DFT results

* orthorhombic CsAu2PSe4 [I222, #23]: r2SCAN+rVV10 shifted to the HSE06 gap long-wavelength limit of the optical refractive index n_∞ 2.47, high-frequency dielectric constant 6.09, RI at 589 nm 2.70, long-wavelength Δn 0.229, 589 nm birefringence 0.249, photon energy hν at the 1 per micron onset of direct absorption 2.45 eV
* tetragonal LaMnO4 [I41/amd, #141]: r2SCAN+U shifted to the HSE06 gap long-wavelength limit of the optical refractive index n_∞ 2.06, high-frequency dielectric constant 4.25, RI at 589 nm 2.14, long-wavelength Δn 0.178, 589 nm birefringence 0.213, Abbe number 16